* LaSeO in Cmce, at the lattice parameters of LaSO: evGW0@PBEsol median optical excitation energy 7.965 eV
* Cr3Rh4 in I4/mmm: r²SCAN-L N(E) within ~0.2 eV of EF 1.026 states/eV per atom